## 2H-aluminum nitride, Sc_Al–v_Al pair, charge 0, spin 3/2, about Cs symmetry, nucleus: N with 3 Al at 1.88 to 1.91 Å, 3.5 Å from the atom with the most spin
DD-PBE0 on HSE06 geometries results
¹⁴N Fermi contact hyperfine constant: 9.96 MHz
axial part b of the ¹⁴N hyperfine interaction (A∥ = a_iso + 2b): 11.0 MHz
quadrupolar coupling constant CQ for nitrogen-14: 4.65 MHz
N↑ − N↓ in the atom's Voronoi cell: 0.722 electrons